DFT results

Crystal, Case, Functional, Remark, ΔBE(Sb 3d5/2) vs. gas-phase SbH3 (reference Sb bonded to 3 H) [eV]
gaseous antimony triiodide (SbI3), "Sb atom (bonded to 3 I), molecule in vacuo", HSE06 ΔSCF on r2SCAN+rVV10 geometries, "its lab check passed, but lacked some of these elements", 1.15